Crystal & Space group & System & Functional & Remark & Result \\
\hline
ordered Sn$_{0.75}$Ge$_{0.25}$O$_2$ & Cmmm & substitutional Sb impurity at the Sn site (site 1 of 2), 1-in-6 replacement & DFT-PBEsol & - & computed max. energy gap near E$_F$ 0.333 eV; computed energy gap between occupied and unoccupied states 0.000 eV \\
intermetallic Au$_3$Cd$_2$ & C2/m & (001)-oriented surface, slab thickness = 14.2 Å & DFT-PBEsol & - & avg. NN distance r$_{NN}$ 2.800 Å; separation of the film's two opposite outermost atomic planes 12.56 Å; shortest interatomic distance d$_{min}$ 2.727 Å \\
Ti2NbN3 & I4/mmm & (001) surface, 19.2 Å film & DFT-PBEsol & - & avg. NN distance r$_{NN}$ 2.084 Å; separation of the film's two opposite outermost atomic planes 17.29 Å; shortest interatomic distance d$_{min}$ 2.035 Å \\
rhenium silver chloride ReAg$_2$Cl$_6$ & R-3 & nanosheet, 2-layer stack & rev-vdW-DF2 & - & cleavage energy E$_{cl}$ 0.3 J/m2 \\
titanium indium nitride Ti$_2$InN$_3$ & P-3m1 & (10-10)-oriented surface, slab thickness = 10.6 Å & DFT-PBEsol & - & E$_{surf}$ 1.6 J/m2 \\
Ga4Al4Si3GeO20 & P1, #1 & - & DFT-PBEsol & doubtful: it includes the strain energy of another functional's geometry & E$_{mix}$ (ref. GaAlGeO$_5$ and GaAlSiO$_5$, both Pc) 3.500 meV/atom \\
ordered In$_{0.75}$Ga$_{0.25}$Te$_{0.75}$Se$_{0.25}$ & Immm & - & LAK & doubtful: it includes the strain energy of another functional's geometry & formation energy -0.3 eV atom⁻¹ \\
Hf$_3$C$_2$N & I4/mmm & substitutional Nb impurity at the Hf site (next to 2 C and 4 N), 1-in-15 replacement & DFT-PBE & doubtful: it includes the strain energy of another functional's geometry & energy of substitution 1.5 eV \\